At the DFT-LDA level, the (10-10) facet of Ti3ZnN in P63/mmc, No. 194 (9.8 Å thin film) shows a work function of 4.4 eV. At the rev-vdW-DF2 level, a film, in (110) orientation, of Y2PtIn (roughly 10 angstroms thick, using the ordered phase's crystallographic axes, outermost indium atoms replaced by gallium) shows a density of states within about 0.2 eV of the Fermi level of 0.664 states/eV per atom. According to r2SCAN meta-GGA, LaIrNi2 in R3m, No. 160 has a lattice constant a of 4.234 Å, a lattice constant c of 14.59 Å, a density of 9.865 g/cm³, a mean distance to the nearest neighbour of 2.503 Å and a shortest distance between two atoms of 2.448 Å. According to r2SCAN meta-GGA, Sr3SeTe2 in C2/m, No. 12 has a lattice constant a of 8.051 Å, a lattice constant b of 13.96 Å and a lattice constant c of 4.630 Å. According to DFT-LDA, scandium oxyiodide in C2/m, No. 12 (remark: doubtful) has an electron effective mass of 1.53 electron masses. According to HSE06 hybrid DFT, a film, in (11-20) orientation, of CuCoS2 (roughly 12 angstroms thick, using the ordered phase's crystallographic axes, outermost cobalt atoms replaced by cadmium) has a computed band gap of 0.0 eV. At the DFT-LDA level, the (110) surface of V2NiCu in P4/mmm (8.8 Å film) (remark: doubtful: it includes the strain energy of another functional's geometry) shows a surface energy of 2.8 J/m². At the r2SCAN+SOC level, the (100) facet of V5Ga3 in I-4m2, No. 119 (3.6 Å thin film) (remark: doubtful: it includes the strain energy of another functional's geometry) shows a surface energy of 2.3 J/m². At the HSE06 hybrid DFT level, a neutral Ni vacancy (14-fold site) in YCo4Ni8 in C2/m (26-atom cell) shows a density of states within about 0.4 eV of the Fermi level of 0.261 states/eV per atom, a spin polarisation near the Fermi level of -12.95 %, a net spin moment of the cell of 27.38 μB and a largest spin moment on one atom of 2.171 μB. According to r2SCAN meta-GGA, a neutral Ga vacancy defect in ScHfPd4Ga2 in P-6m2, No. 187 (supercell of 32 atoms) has a mean outward shift of the defect site's first shell of neighbours of -0.035 Å and a largest shift of a host atom of 0.048 Å. According to GGA-PBEsol, SrPbHf2O6 in Cm, No. 8 has a computed band gap of 2.7 eV. According to PBEsol+U, the (100) facet of VAlO3 in P21/m, No. 11 (9.8 Å thin film) (remark: not the ground state) has an electron affinity of 4.0 eV.